Within DD-PBE0 on HSE06 geometries, the Mg-C pair ($\mathrm{Mg_{Si}}$–$\mathrm{C_{i}}$) in 4H-silicon carbide (4H polytype, charge +1, spin 1/2, on the quasi-cubic site of Si, about Cs symmetry, nucleus: C with 4 Si at 1.88 to 1.89 Å, 4.14 Å from the atom with the most spin) is found to have a ¹³C Fermi contact term a of 19.8 MHz, a dipolar part of the ¹³C hyperfine interaction, (A∥ − A$_{iso}$)/2 of 3.46 MHz and a Voronoi spin population of the atom of 0.033 electrons.